First-principles data

Compound & Symmetry & Method & Remark & Magnetic moment [μB per atom] \\
\hline
BiBr₄O₄Sb₃ & No. 38 & r2SCAN+rVV10 & - & 0.00 \\
AgHg₂InSe₄ & No. 82 & r2SCAN+rVV10 & - & 0.00 \\
Hf3HgN & Cmcm & DFT (r2SCAN) & - & 0.00 \\
SrPdSi & P213 & DFT (r2SCAN) & - & 0.00 \\
BLa₂Pd₆ & No. 225 & DFT (r2SCAN) & - & 0.00 \\
Cu₂Zn & No. 164 & DFT (r2SCAN) & - & 0.00 \\
CoAl35As36 & P-3m1 & DFT (r2SCAN) & - & 0.00 \\
Ca2In2S5 & P-3m1 & rev-vdW-DF2 & - & 0.00 \\
YWN3 & C2/c & DFT (r2SCAN) & - & 0.00 \\
Ta₄TiW₃ & No. 47 & DFT (r2SCAN) & - & 0.00 \\
Cu₂Ta₃ & No. 139 & optB86b-vdW & - & 0.00 \\
MgO₅Te₂ & No. 60 & HSEsol & - & 0.00 \\
Ag₃Ca₂Zn & No. 8 & DFT (r2SCAN) & - & 0.00 \\
Al₃ReY₂ & No. 166 & DFT (r2SCAN) & - & 0.00 \\
Cu₃FeS₄ & No. 121 & DFT (r2SCAN) & - & 0.38 \\
Ni2O(PO4) & Pnma & DFT (r2SCAN) & the magnetic order is undecided & 0.12 \\